Q: What does r2SCAN give for U2Re2C3 in #12?
A: The volume is 13.9 Å³/atom.